- o-HfO2 [Pca21, no. 29], Sr_Hf defect: PBE0 metastable acceptor ionization energy (0/1-) 1.67 eV, metastable (1-/2-) CTL above the VBM 1.46 eV